harmonic transition-state theory on r²SCAN+rVV10//rev-vdW-DF2 predicts that the reaction Ru(cod)(CO)3* → Ru(CO)3* + cod* on Ru(0001) precovered with 7.5 O per nm² (1.59 nm² cell, cod: 1,5-cyclooctadiene) (remark: the same calculation in rev-vdW-DF2 missed its lab check on clean surfaces' barriers; a ligand is bound by another atom than usual; the barrier may be far too high, as the path may not begin at the reactant's lowest pose; only an estimate, as no saddle converged; may be too fast, as any rise to the separated fragments isn't counted) has a log10 of the forward rate constant in s⁻¹ at 200 °C of -7.9, a log10 of the forward rate constant in s⁻¹ at 300 °C of -3.4 and a log10 of the forward rate constant in s⁻¹ at 400 °C of -0.3. rev-vdW-DF2 predicts that SiCl2F2 on Si/Ti-terminated Ti5Si3(0001) (remark: the program warned about an electronic state) has a zero-point energy change on adsorption (ΔZPE) of -0.01 eV, a total net Bader charge summed over the adsorbate atoms of -1.27 e, a ΔWF on adsorption, 1.44 nm² per adsorbate of 0.50 eV and a highest harmonic vibrational frequency of the adsorbate of 837 cm^-1. HSE06-D3(BJ)//r²SCAN+rVV10 predicts that the reaction Sc* + 3 F* + Hacnac(g) → Sc vacancy + ScF2(acnac)(g) + HF(g) (acnac = 4-iminopent-2-en-2-olate) at a top Sc atom (originally bonded to 5 F) on ScF3(100) surface at its five-coordinated site (1.62 nm² cell) (remark: r2SCAN+rVV10 missed its lab check on which materials etch; includes a rearrangement of the surface; the vacancy's form may be peculiar to r2SCAN+rVV10) has an overall reaction energy per atom removed of 5.18 eV. RPBE//rev-vdW-DF2 predicts that NH2NH on Mo(321) at an initial Cp coverage of 2.4 nm⁻² (1.67 nm² cell) (remark: the same calculation in rev-vdW-DF2 missed its lab check on clean surfaces; the layer has a lower arrangement that the search missed; the clean surface's cell may differ in width) has an E_ads − E_ads(clean surface), positive if weaker of 0.79 eV. optB88-vdW//rev-vdW-DF2 gives the reaction Pt(CH2CHCH2)(CH2CHCH)* → Pt(CH2CHCH2)* + CH2CHCH* on Pt(111) (remark: this method puts whole depositions too far uphill) a reaction energy for separately adsorbed reactants and products of -0.09 eV. hybrid DFT (HSE06) predicts that interstitial O in amorphous InGaZnO4 (cooled at 3 K/ps) (at a site where it rests at charge 0 as a peroxide ion, with O bonded to Ga at 2.01 Å, In at 2.19 Å, In at 2.30 Å, and O bonded to Zn at 1.96 Å, In at 2.42 Å, Fermi level at the conduction band minimum, against ½O2) (remark: a learned potential made the glass; not checked against measurements, and a related check on crystals missed; one site in one model) has a formation energy in charge state 0 of 1.16 eV and a formation energy in charge state -2 of -0.62 eV. LAK with a full core hole on r²SCAN geometries predicts that an O atom (neighbours Ga at 1.91 Å (which has 4 O), Zn at 1.97 Å (4 O), Zn at 2.03 Å (4 O), Zn at 2.03 Å (4 O)) in amorphous GaZnO_x (Ga/Zn = 1/5) (defect-free, quenched sample 1, 1 eV broadening, energy scale calibrated to ZnO's measured peak) (remark: not checked against measurements; a learned potential made the glass) has an O K-edge σ_abs at peak 1 of 3 of 1.36 Mb, a X-ray absorption cross-section σ at the 2nd of 3 O K-edge peaks of 1.21 Mb and an absolute height of the 3rd of 3 oxygen K-edge absorption peaks of 0.34 Mb. HSEsol gives Ca_La in rhombohedral LaAlO3 [R-3c, no. 167] (in its lowest form at each charge) (remark: not checked against measurements) a (+1/0) level relative to the valence band maximum of 0.10 eV. DFT (r2SCAN) gives an In atom (bonded to 5 O at 2.09 to 2.23 Å) (the higher in coupling of 2 such) in amorphous In2O3 (defect-free, quenched sample 7) (remark: such values missed their lab check, which had only other elements; a learned potential made the glass) a QCC C_Q for In-115 of 254 MHz and a quadrupolar asymmetry parameter ηQ of 0.33. r²SCAN+rVV10 gives the band of the antisymmetric N-C stretch of CH3 bonded to N (one mode per cell) at the reacting site after the step N-H* + SiMe3(NMe2) → N-SiMe2(NMe2)* + CH4 on β-Si3N4(0001) with 6.0 NH2 and 6.0 NH per nm² (1.5 nm² cell) (remark: such values missed their lab check in r2SCAN+rVV10; the product may have lower forms) a harmonic vibrational wavenumber ν̃ of 1185 cm^-1 and a harmonic frequency of the deuterated isotopologue (D replacing H) of 1176 cm^-1. hybrid DFT (HSE06) predicts that a Si dangling bond (backed by two N and one O) with added O near the interface of Si4O5N2 on Si(001) (4.1 Å into the amorphous Si4O5N2 from interface 1) (remark: one site in one model; shallow levels aren't counted; a lower structure may be missing; the passivant also bonds to other atoms; its rebonding leaves an atom further out short of a bond) has an equilibrium charge state at EF = E_VBM of Si of 1 e and an equilibrium charge state at EF = EC in Si of -1 e. DFT (r2SCAN) predicts that a Ga atom (bonded to 4 O at 1.83 to 1.87 Å) in amorphous InGaO_x (In/Ga = 2/1) (defect-free, quenched sample 8) (remark: such values missed their lab check; a learned potential made the glass) has a ⁷¹Ga quadrupole coupling constant (C_Q) of 14.7 MHz and a quadrupolar asymmetry parameter ηQ of 0.56.